{"formula": "LaYRu4P4", "sg": "P4/mmm", "xc": "r2SCAN", "B0 [GPa]": 141}
{"formula": "orthorhombic Zr5Al", "sg": "Cmmm", "xc": "r2SCAN", "B0 [GPa]": 98}
{"formula": "orthorhombic Mg2VO2(BO3)", "sg": "Pbam", "xc": "r²SCAN+U", "B0 [GPa]": 171}
{"formula": "C15H8ClFO2", "sg": "P-1", "xc": "r²SCAN+rVV10", "B0 [GPa]": 13}
{"formula": "monoclinic Sc2Rh3Zn2", "sg": "C2/m", "xc": "r2SCAN", "B0 [GPa]": 128}
{"formula": "orthorhombic Y6RhAg5", "sg": "Cmmm", "xc": "r2SCAN", "B0 [GPa]": 77}
{"formula": "Na2(NH3)2B12H12", "sg": "P-3m1", "xc": "r²SCAN+rVV10", "B0 [GPa]": 17}
{"formula": "triclinic C11H11BF2O3S", "sg": "P-1", "xc": "r²SCAN+rVV10", "B0 [GPa]": 13}